Calculated properties

a 2-atom Rh cluster on α-cristobalite SiO2(101) with 4.9 NH2 per nm² (lowest heaped or upright form) was studied in r2SCAN+rVV10 (remark: the surface is metastable, as it has a lower form), where its shortest Rh-Rh bond length in the cluster equals 2.31 Å, its d_min to surface N equals 2.09 Å, its net Bader charge of the cluster equals -0.13 e, its μ_spin(cluster), Hirshfeld equals 2.0 μ_B and its cluster–support adhesion energy, E_adh (gas-phase cluster fixed in the adsorbed geometry as reference, positive for binding) equals 2.33 eV.